DFT results

Nb₄Gd₃O₃ (Cm); DFT (r2SCAN) (remark: the magnetic order is undecided); magnetic moment per atom 1.00 μB/atom